Simulation summary

Q: What does optB88-vdW give for a neutral H interstitial in SrIrSi (P4/nmm) (24-atom cell)?
A: The average DOS within approximately ±0.4 eV of the Fermi level is 0.434 states/eV per atom.